- PaCo2Al (space group Fm-3m): r2SCAN formation energy per atom -0.29 eV per atom
- BeCu2SiSe4 (space group I-4): HSE06 net magnetic moment μ 0.00 μB/atom
- La2Sr2As3 (space group R-3m): r2SCAN+rVV10 compression modulus 29 GPa
- In6Rh3Te (space group Fmm2), (3 1 1) surface: r2SCAN surface energy σ 0.96 J m⁻²
- GaNbSi (space group Cmcm), (1 0 1) surface: r2SCAN surface energy σ 1.81 J m⁻²
- VKO2 (space group C2/m): r2SCAN+U net magnetic moment μ 0.00 μB/atom
- Re3Mo4W4Si22 (space group Cm), H_{i}: r2SCAN E_b of one added H atom -1.91 eV, effective volume of one added hydrogen atom 3.7 Å³, ΔM_tot of the cell on adding one H atom 0.00 μ_B
- Sc6Cs2S9 (space group P-31m): r2SCAN mass per unit volume 3.35 g cm⁻³, energy relative to competing phases 5 meV per atom, cohesion energy 5.17 eV per atom, DOS at the Fermi level 0.30 per eV per atom